derived from HSE06, and from the study of self-trapping (r2SCAN+rVV10, with the carrier's self-interaction removed) gives Mg3Zn12AlOF31 (space group Cm) a calculated Eg − STH level depth of 1.82 eV.